- reaction CO* → C* + O* on Al/Co-terminated CoAl(110) precovered with 6.6 O per nm², surface cell area 0.91 nm²: RPBE//rev-vdW-DF2 (remark: any barrier to entering the layer is left out) transition-state energy relative to the gas-phase reactant 0.04 eV
- NH₃* dissociation into NH₂* + H* on the Mo(110) surface at an acac coverage of 1.7 nm⁻², 1.75 nm² cell, acac: acetylacetonate: r2SCAN+rVV10//rev-vdW-DF2 (remark: the same calculation in rev-vdW-DF2 missed its lab check on clean surfaces' barriers; the search may have missed a lower arrangement of the layer; any barrier to entering the layer is left out) transition-state energy relative to the gas-phase reactant -0.35 eV
- Ru(CO)₄* dissociation to Ru(CO)₃* and CO* on the Al-terminated RuAl(100) surface at a precoverage of 13.0 H nm⁻², surface cell area 1.07 nm²: rev-vdW-DF2 (remark: this method missed its lab check on clean surfaces' barriers; the saddle has no imaginary mode on a rigid slab; the layer rearranges into a higher form than its reference, and a lower one may exist) transition-state energy relative to the gas-phase reactant -2.88 eV, ΔΔE_TS (covered − clean, each vs. gas phase) 0.17 eV
- reaction Rh(EtCp)(cod)* → Rh(cyclo[CH2CH2CHCHCH2CHCHCH])(EtCp)* + H* on Rh(111) precovered with 1.3 (EtCp) per nm², 1.57 nm² cell, cod: 1,5-cyclooctadiene: optB88-vdW//rev-vdW-DF2 (remark: the same calculation in rev-vdW-DF2 missed its lab check on clean surfaces' barriers; any barrier to entering the layer is left out) transition-state energy relative to the gas-phase reactant -0.92 eV
- the reaction H2O* → OH* + H* on Si-terminated tetragonal WSi2(112) precovered with 14.5 O per nm², 1.24 nm² cell: RPBE//rev-vdW-DF2 (remark: the layer has a lower arrangement that the search missed; the surface itself rearranges; the layer rearranges into a higher form than its reference, and a lower one may exist; may include a further rebuilding of the surface; any barrier to entering the layer is left out; only an estimate, as no saddle converged) transition-state energy relative to the gas-phase reactant 0.80 eV
- reaction CH₃CH₂OH* → CH₃CH₂O* + H* on Ru(0001) precovered with 1.3 COD per nm², 1.59 nm² cell, cod: 1,5-cyclooctadiene: r2SCAN+rVV10//rev-vdW-DF2 (remark: the same calculation in rev-vdW-DF2 missed its lab check on clean surfaces' barriers; any barrier to entering the layer is left out) transition-state energy relative to the gas-phase reactant -0.21 eV
- reaction AlH2(iPr-amd)* → AlH(iPr-amd)* + H* on Al/Cu-terminated θ-CuAl2(101), iPr-amd: N,N'-diisopropylacetamidinate: RPBE//rev-vdW-DF2 transition-state energy relative to the gas-phase reactant 0.49 eV
- reaction Ni(tmeda)Cl2* → Ni(CH3N(CH2)CH2CH2N(CH3)CH3)Cl2* + H* on Al/Ni-terminated NiAl(110) precovered with 11.0 H per nm², 1.64 nm² cell, tmeda: tetramethylethylenediamine: rev-vdW-DF2 (remark: this method missed its lab check on clean surfaces' barriers; any barrier to entering the layer is left out) transition-state energy relative to the gas-phase reactant -0.16 eV
- reaction Ir(MeCp)(cod)* → Ir(cyclo[C(CH2)CHCHCHCH])(cod)* + H* on Ir(111) precovered with 5.0 O per nm², 1.61 nm² cell, cod: 1,5-cyclooctadiene: optB88-vdW//rev-vdW-DF2 (remark: the same calculation in rev-vdW-DF2 missed its lab check on clean surfaces' barriers; any barrier to entering the layer is left out) transition-state energy relative to the gas-phase reactant -0.81 eV
- H transfer from adsorbed SiH₃Cl to the surface, leaving adsorbed SiH₂Cl, on Si-terminated C54-TiSi₂(111) already bearing 10.3 CH₃ per square nanometer, surface cell area 1.36 nm²: optB88-vdW//rev-vdW-DF2 (remark: the same calculation in rev-vdW-DF2 missed its lab check on clean surfaces' barriers; the layer has a lower arrangement that the search missed; the surface itself rearranges; counts from the reactant's rearranged layer; the top may be too high, as its layer is in a higher form than the reactant's; may include a further rebuilding of the surface; the barrier may be too low, as DFT didn't follow the whole path) transition-state energy relative to the gas-phase reactant 1.79 eV
- the reaction Si2H6* → SiH3SiH2* + H* on Ru/Si-terminated CsCl-type RuSi(110) precovered with 14.4 Si per nm², 0.97 nm² cell: RPBE//rev-vdW-DF2 transition-state energy relative to the gas-phase reactant 1.03 eV
- surface reaction Si₃H₈_ad → SiH₃SiHSiH₃_ad + H_ad on Si-terminated NbSi₂(101̄2) in the presence of 5.2 coadsorbed I per nm², surface cell area 1.53 nm²: r2SCAN+rVV10//rev-vdW-DF2 (remark: the same calculation in rev-vdW-DF2 missed its lab check on clean surfaces' barriers; the layer rearranges into a higher form than its reference, and a lower one may exist; any barrier to entering the layer is left out) transition-state energy relative to the gas-phase reactant -0.16 eV
- reaction Al(dmap)(CH3)2* → Al(CH3)2* + dmap* on Cu(111), dmap: 1-dimethylamino-2-propoxide: RPBE//rev-vdW-DF2 (remark: DFT didn't follow the whole path) transition-state energy relative to the gas-phase reactant 2.02 eV
- reaction TiF4* → TiF3* + F* on Al-terminated γ-TiAl(110) precovered with 8.8 CH3 per nm², surface cell area 1.37 nm²: r2SCAN+rVV10//rev-vdW-DF2 (remark: the same calculation in rev-vdW-DF2 missed its lab check on clean surfaces' barriers; the layer has a lower arrangement that the search missed; the barrier may be too high, as the path starts above the reactants' lowest state; the surface itself rearranges; the layer rearranges into a higher form than its reference, and a lower one may exist; the search may have missed a lower arrangement of the layer; may include a further rebuilding of the surface; the layer is metastable; any barrier to entering the layer is left out; the slab's lower magnetic state isn't used) transition-state energy relative to the gas-phase reactant -1.11 eV
- reaction AlH3(N(CH3)3)* → AlH2(N(CH3)3)* + H* on Al-terminated Al3Ti(110) precovered with 7.1 Br per nm², surface cell area 1.4 nm²: RPBE//rev-vdW-DF2 (remark: the layer has a lower arrangement that the search missed; the surface itself rearranges; the layer rearranges into a higher form than its reference, and a lower one may exist; the search may have missed a lower arrangement of the layer; may include a further rebuilding of the surface) transition-state energy relative to the gas-phase reactant 0.72 eV
- the reaction Ni(CH2CHCH2)2* → Ni(CH2CHCH2)* + CH2CHCH2* on Si-terminated NiSi2(111) precovered with 5.2 CH2CHCH2 per nm², 1.15 nm² cell: rev-vdW-DF2 (remark: this method missed its lab check on clean surfaces' barriers; the layer has a lower arrangement that the search missed; the layer rearranges into a higher form than its reference, and a lower one may exist; the search may have missed a lower arrangement of the layer; any barrier to entering the layer is left out) transition-state energy relative to the gas-phase reactant 0.19 eV